Computed values

Formula  Space group  System  Theory  Remark  Result
O vacancy with Mg in place of Hf beside it near the interface of monoclinic HfO2(001) on amorphous SiO2  -  m-HfO2 side of interface 1, defect-interface separation 0.2 Å  TASK  one site in one model; a metastable level in HSE06; the same calculation in HSE06 missed its lab check  CTL (-1/-2) relative to the m-HfO2 VBM 3.43 eV
the aqueous cleavage of the Hf-O bond of HfF3-OSi(OH)3 (a cluster model of a silicate of Hf) by H2O2 (keeping its O-O bond)  -  3 further explicit waters, etchant at 1 mol/L, a path on which the metal first binds the new group  ωB97M-V/SMD//B3LYP-D4  this method missed its lab check; includes the metal's uptake of water; the metal may hold too few waters; forms with a further bridge, which can be much lower, were left out  electronic energy of TS2 (2 H transfers) relative to the separated reactants -112.8 kJ/mol; electronic energy of the third transition state (Hf–O bond breaking) with respect to the separated reactants -119.5 kJ/mol
amorphous In-Ga-Zn oxide (In:Ga:Zn = 1:4:1)  -  O atom (neighbours Ga at 1.86 Å (which has 5 O), Ga at 2.05 Å (5 O), In at 2.13 Å (5 O); 1.92 Å from the defect) at an O vacancy (charge +2; the missing O was bonded to 3 Ga; nearest metals Ga at 1.8 Å, Ga at 2.1 Å, Ga at 2.3 Å, In at 2.8 Å and Ga at 3.3 Å), 1 eV broadening, energy scale calibrated to ZnO's measured peak  r²SCAN with half a core hole  such values missed their lab check; a learned potential made the glass; includes a lasting rearrangement of the glass  O K-edge XANES onset energy at σ = 0.25 Mb 531.63 eV; E_centroid (O K-edge XAS, 528–548 eV) 538.80 eV; O K-edge XANES peak energy (peak 1 of 3) 535.1 eV; O K-edge XAS peak position (peak 2 of 3) 539.0 eV; O K-edge XANES peak position (peak 3 of 3) 547.0 eV
amorphous Ga-Zn oxide (Ga:Zn = 1:5)  -  Zn atom (bonded to 4 O at 1.95 to 2.05 Å), defect-free, quenched sample 5  r²SCAN with semicore states  such values missed their lab check; a learned potential made the glass  C_Q(⁶⁷Zn) 23.6 MHz
N on O's site with added F near the interface of amorphous Al2O3 on amorphous InGaZnO4  -  6.5 Å into the amorphous InGaZnO4 from interface 1  DFT-HSE06  one site in one model  largest Hirshfeld atomic magnetic moment, on N, in charge state +2 0.94 μ_B
ZrF4 (amorphous)  -  reaction Zr* + 4 F* + TMEDA(g) → Zr vacancy + ZrF4(TMEDA)(g) (TMEDA = tetramethylethylenediamine) at a top Zr atom (originally bonded to 6 F), 1.39 nm² supercell  rev-vdW-DF2//r²SCAN+rVV10  not checked against measurements; one site of one small amorphous model  ΔE_overall per atom removed 0.63 eV
otherwise clean AlAs(110)  -  reaction In(CH3)2* → InCH3* + CH3* (decomposition of an adsorbed fragment; the group's CH3 moves to a surface Al atom that is three or more bonds from its site, and its In atom bonds to a surface As atom that is two bonds from its site) at two bonded surface atoms (Al-CH3 and As-In(CH3)2), 1.36 nm² cell  transition-state theory on r²SCAN+rVV10  this method missed its lab check on barriers  log10 of the rate coefficient for crossing the barrier, in s⁻¹, at 400 °C 10.8; log10 of the rate coefficient for crossing the barrier, in s⁻¹, at 550 °C 11.0; log10 of the rate coefficient for crossing the barrier, in s⁻¹, at 700 °C 11.2
alpha-Al2O3  R-3c  interstitial Pt, charge +1, spin 1/2, about C1 symmetry, nucleus: O with 3 Al at 1.84 to 2.06 Å and 1 Pt at 2.05 Å, 2.05 Å from the atom with the most spin  DD-PBE0 on HSE06 geometries  -  isotropic hyperfine parameter a for ¹⁷O -43.2 MHz; ¹⁷O anisotropic hfi parameter (A∥ − a)/2 -16.3 MHz; eQV_zz/h at the ¹⁷O nucleus -3.21 MHz; net unpaired spin inside the atomic Voronoi polyhedron 0.090 electrons
AsGa  -  Pd_Ga defect, charge -1, spin 1, about C3v symmetry, nucleus: As with 4 Ga at 2.45 to 2.47 Å, 6.18 Å from the atom with the most spin, mean of 6 alike  PBEsol on HSE06 geometries  the ground state is unsure; sensitive to the k-mesh; rough, as it's sensitive to the k-mesh  arsenic-75 quadrupolar coupling constant CQ -8.92 MHz
amorphous Ga2O3  -  Ga atom (bonded to 5 O at 1.89 to 2.02 Å), defect-free, quenched sample 6  LAK on r²SCAN geometries  such values missed their lab check; a learned potential made the glass  ⁷¹Ga quadrupolar coupling constant C_Q -17.4 MHz
S at the bcc W Σ5 (310)[001] symmetric tilt GB  -  most stable site, solute coverage of 1 atom per 0.79 nm²  DFT-r2SCAN  -  smallest S-W spacing around the S solute 2.35 Å; S solute charge from Bader analysis -1.43 e; Voronoi cell volume of the S solute 12.2 Å^3
4H-SiC  P63mc  S on C's site next to S on C's site, 4H polytype, charge 0, Cs symmetry, atom: the defect's S, with 4 Si as neighbours  DFT-r2SCAN  -  largest wavenumber from the one-atom partial Hessian (rest of the lattice frozen) 410 cm⁻¹; middle principal Einstein frequency of the atom with the rest of the lattice held fixed 398 cm⁻¹; lowest principal Einstein frequency of the atom with the rest of the lattice held fixed 364 cm⁻¹